| crystal | theory | remark | binding energy (positive if they attract) (between neutral defects) [eV] |
|---|---|---|---|
| N on S's site beside N on S's site in the same plane in free-standing monolayer 2H-WS2 | r²SCAN+rVV10 | not checked against measurements | 0.25 |
| pair of Cl-on-S defects facing each other across a suspended 2H-MoS2 monolayer | rev-vdW-DF2 | not checked against measurements | 0.20 |